When orthorhombic magnesium tantalate (space group Cmmm, No. 65) is calculated with DFT-LDA, the electron effective mass is 0.92 m_0.
We ran PBE+D3(BJ) on rhombohedral Mo2V2O11 (space group R-3m, No. 166) (uniaxial strain ε = -1.5% along [0001]) and found that its electron effective mass is 0.65 m_0.
We ran rev-vdW-DF2 on orthorhombic MgSnO2 (space group Aem2, No. 39) and found that its electron effective mass is 0.40 m_0.
We ran DFT-LDA on gray selenium and found that its electron effective mass is 0.23 m_0.
We ran DFT (PBEsol) on orthorhombic Rb5Cl3Br2 (space group Immm, No. 71) and found that its electron effective mass is 0.39 m_0.
When anti-Ruddlesden-Popper Sr4P2O (space group I4/mmm) (+3% biaxial strain in the (001) plane) is calculated with DFT (PBE), the electron effective mass is 0.31 m_0.
We ran DFT-LDA on HfGe4SiN8 (space group R3m) and found that its electron effective mass is 0.46 m_0.
We ran DFT (PBEsol) on trigonal LuCdKH6 (space group P3m1, No. 156) and found that its electron effective mass is 0.39 m_0.
We ran DFT (PBE) on tetragonal Hf2CaSr2O7 (space group I4mm, No. 107) (at the lattice parameters of Sr2CaTi2O7) and found that its electron effective mass is 0.46 m_0.
When Ga2AlBN4 (space group P3m1) is calculated with DFT (PBEsol), the electron effective mass is 0.29 m_0.
When rhombohedral LuLiCs2Cl6 (space group R-3m, No. 166) is calculated with r2SCAN+rVV10, the electron effective mass is 1.44 m_0.
When SnSiC2 (space group P3m1) (-1% uniaxial strain along [0001]) is calculated with PW91, the electron effective mass is 0.40 m_0.